compound; space group; case; method; atomic volume [Å³/atom]
CrCo3S4 (chromium cobalt sulfide); P-43m, #215; -1% biaxial strain in the (001) plane; optB88-vdW; 16.6